Task: estimate the SevenNet-l3i5 (machine-learned potential) result for Li2IrIn in F-43m.
Answer: energy of formation -0.29 eV/atom

Q: What does PET-MAD-S 1.6 (machine-learned potential) give for InHCl in I4/mmm?
A: The energy of formation is -0.60 eV/atom.

Q: What does HSE give for MgTiGa2 in P4/mmm (remark: doubtful: it includes the strain energy of another functional's geometry)?
A: The energy of formation is -0.34 eV/atom.

Task: estimate the HSE result for LaZr2Ir2 in I4/mmm.
Answer: energy of formation -0.88 eV/atom

Q: What does SCAN give for VCo3S4 in P-43m (remark: doubtful: it includes the strain energy of another functional's geometry)?
A: The energy of formation is -0.53 eV/atom.

Q: What does revTPSS give for Ti2HgI3Br in Cm (remark: doubtful: it includes the strain energy of another functional's geometry)?
A: The energy of formation is -0.77 eV/atom.

Q: What does DFT-LDA give for La6Pb3O2 in I4/mmm (remark: doubtful: it includes the strain energy of another functional's geometry)?
A: The energy of formation is -1.54 eV/atom.

Q: What does r²SCAN give for Zn5Se2Te3 in R3m?
A: The energy of formation is -0.65 eV/atom.

Task: estimate the GGA-PBEsol result for Na2YBiTe4 in P2/m.
Answer: energy of formation -0.92 eV/atom

Task: estimate the r²SCAN result for HgAlPSe in R3m.
Answer: energy of formation -0.48 eV/atom

Task: estimate the MACE-MPA-0 (machine-learned potential) result for InAl4N3As2 in R3m.
Answer: energy of formation -0.58 eV/atom

Q: What does MS-PBEl give for BaMg2Au in R3m (remark: doubtful: it includes the strain energy of another functional's geometry)?
A: The energy of formation is -0.41 eV/atom.

Q: What does r²SCAN give for WMoRuCo in Pmm2?
A: The energy of formation is 0.18 eV/atom.

Task: estimate the GGA-PBEsol result for Sc2Rh4CuPtB2 in I4/mmm.
Answer: energy of formation -0.67 eV/atom

Task: estimate the SevenNet-0+D3(BJ) (machine-learned potential) result for ordered Hf0.75Zr0.25S2 in P2/m.
Answer: energy of formation -1.59 eV/atom

Task: estimate the HSE result for MoAs2 in P-6m2.
Answer: energy of formation -0.25 eV/atom

Task: estimate the SevenNet-l3i5+D3(BJ) (machine-learned potential) result for CaGeF6 in Fm-3m.
Answer: energy of formation -3.10 eV/atom

Task: estimate the OFR2 result for W2IrRu in Cmmm.
Answer: energy of formation -0.11 eV/atom

Task: estimate the PET-MAD-S 1.6+D3(BJ) (machine-learned potential) result for AuSnAs in R3m.
Answer: energy of formation 0.03 eV/atom

Task: estimate the mBEEF result for ordered In0.25Ga0.25Al0.5Sb0.5As0.5 in Cm.
Answer: energy of formation -0.34 eV/atom

Q: What does r2SCAN+SOC give for ordered In0.75Ga0.25As0.5Sb0.5 in Cm?
A: The energy of formation is -0.30 eV/atom.

Q: What does PET-OMat-S (machine-learned potential) give for ZnIn2SSe3 in P1?
A: The energy of formation is -0.61 eV/atom.

Q: What does MACE-MPA-0 (machine-learned potential) give for HfRuFe4 in F-43m?
A: The energy of formation is -0.16 eV/atom.

Q: What does PET-MAD-S 1.6 (machine-learned potential) give for Nb6CN5 in P-31m?
A: The energy of formation is -1.23 eV/atom.